Calculated properties

Compound	Case	Theory	Remark	Result
Co(acac) adsorbed on Co/Si-terminated CoSi(100)	acac: acetylacetonate	RPBE//rev-vdW-DF2	the same calculation in rev-vdW-DF2 missed its lab check	ΔEf [Co(s), CH4(g), H2O(g), H2(g) reference] 6.43 eV
interstitial O near the interface of amorphous Al2O3 on amorphous InGaZnO4	0.5 Å into the amorphous InGaZnO4 from interface 1, bonded to 1 O at charge +2, bonded to 2 Ga + 1 Zn at charge -2, Fermi level at the VBM of amorphous InGaZnO4, against O2 molecules	HISS	one site in one model; includes a wider rearrangement of the stack; the defect moves or rebonds away from this site; not checked against measurements	formation energy, charge state -1 3.72 eV
F_i in a-In-Ga-Zn-O (In:Ga:Zn = 3:1:2)	site of a twofold-coordinated fluoride anion at charge -1, F–In distances of 2.07 and 2.11 Å, Fermi energy at the conduction band edge, with respect to ½F2	HISS	a learned potential made the glass; not checked against measurements; one site in one model	formation energy of the defect in the -1 charge state -3.97 eV
peroxy linkage formed by self-trapped holes (charge state +2) in an amorphous oxide of In and Zn in the atomic ratio 1:3	on atoms within a few Å of an O site at the top of the valence band, originally bonded to Zn at 1.90 Å, Zn at 1.92 Å, Zn at 2.01 Å, Zn at 2.06 Å, Fermi level at the conduction band minimum, against the perfect film	HSE06 (relaxed in HSE06)	a learned potential made the glass; not checked against measurements, and a related check on crystals missed; one site in one model	formation energy of the defect in the +2 charge state 3.09 eV
Mo(HN(CH3)2)(N(CH3)2)(NH) adsorbed on Mo/N-terminated β-Mo2N(001)	-	RPBE//rev-vdW-DF2	the same calculation in rev-vdW-DF2 missed its lab check	ΔEf [Mo(s), CH4(g), NH3(g), H2(g) reference] 4.26 eV
Cl_i in a-In-Ga-Zn-O (In:Ga:Zn = 4:2:3)	at a site where it rests at charge -1 as a chloride ion, with Cl bonded to Zn at 2.62 Å, In at 2.67 Å, Zn at 2.76 Å, In at 2.81 Å, In at 2.97 Å, Fermi level at the conduction band minimum, against ½Cl2	HSE06 (relaxed in HSE06)	a learned potential made the glass; not checked against measurements; one site in one model	formation energy of the defect in the -1 charge state -1.27 eV
missing O atom near the interface of an Al2O3 film on GaN(0001)	4.7 Å into amorphous Al2O3 from interface 2 (N face, (000-1), of GaN), site bonded to 3 Al, EF at the GaN VBM, relative to O2 molecules	DFT (r2SCAN)	one site in one model; includes a wider rearrangement of the stack; a lower structure may be missing; not checked against measurements	formation energy, charge state +2 2.06 eV
Cl interstitial in amorphous InGaZnO4	site optimized at q = -1 to chloride, Cl bound to In, Ga and Ga neighbors at 2.50, 2.58 and 2.68 Å respectively, εF at the CBM, Cl chemical potential from ½Cl2	HSE06 (relaxed in HSE06)	a learned potential made the glass; not checked against measurements; one site in one model; includes a lasting rearrangement of the glass	formation energy of the defect in the -1 charge state -0.66 eV
atomic Ta surface species on the Al-terminated (110) face of Al3Ta	-	rev-vdW-DF2	this method missed its lab check	formation energy referenced to solid Ta 2.20 eV
one added water molecule (whole or as two hydroxyls) in amorphous In-Ga-Zn oxide (In:Ga:Zn = 2:3:1)	at a site beside a void where it rests at charge 0 as two hydroxyls, with O bonded to Ga at 1.93 Å, In at 2.21 Å, and O bonded to Zn at 2.04 Å, In at 2.19 Å, Fermi level at the conduction band minimum, against water vapour	HSE06 (relaxed in HSE06)	a learned potential made the glass; not checked against measurements, and a related check on crystals missed; without dispersion; one site in one model	formation energy of the defect in the 0 charge state -1.57 eV
acetylacetonate species MoO2(acac) adsorbed on the (111) face of molybdenum	acac: acetylacetonate	optB88-vdW//rev-vdW-DF2	the same calculation in rev-vdW-DF2 missed its lab check	ΔEf [Mo(s), CH4(g), H2O(g), H2(g) reference] -0.55 eV
cyclo[CH2CH2CHCHCH]* on Si-terminated PtSi(011) (lattice axes b < a < c)	-	RPBE//rev-vdW-DF2	the same calculation in rev-vdW-DF2 missed its lab check	formation energy relative to CH4(g) and H2(g) 5.07 eV
Si-terminated hexagonal MoSi2(10-11) with adsorbed SiH2N(CH3)2	-	optB88-vdW//rev-vdW-DF2	the same calculation in rev-vdW-DF2 missed its lab check; the surface itself rearranges; some starts fell apart, so it may be short-lived	formation energy with CH4(g), NH3(g), SiH4(g) and H2(g) as reference species 0.18 eV
Rh(C2H4)2Cp adsorbed on Rh(111) precovered with 5.1 O per nm²	lateral cell area: 1.57 nm²	r²SCAN+rVV10//rev-vdW-DF2	the same calculation in rev-vdW-DF2 missed its lab check on clean surfaces; the slab's lower magnetic state isn't used	formation energy (against Rh(C2H4)2Cp(g)) -1.59 eV; change in adsorbate binding energy from the clean surface (positive = weakened, negative = strengthened) 0.18 eV
CNH/Co(0001) adsorption system	-	rev-vdW-DF2	this method missed its lab check	formation energy w.r.t. CH4(g) + NH3(g) + H2(g) 1.76 eV
F interstitial in an amorphous Ga-Zn mixed oxide (Ga:Zn = 1:5 by moles of metal)	mean over 5 sites with 2 Zn around the defect's anion, Fermi level at the conduction band minimum, against ½F2	hybrid DFT (HSE06)	a learned potential made the glass; not checked against measurements	formation energy of the defect in the -1 charge state -3.44 eV